1. monoclinic TlNa2KBr3Cl (space group Pm): SCAN (remark: doubtful: it includes the strain energy of another functional's geometry) mixing energy relative to KNa2TlCl4 and KNa2TlBr4 in the P2/m structure 4.257 meV/atom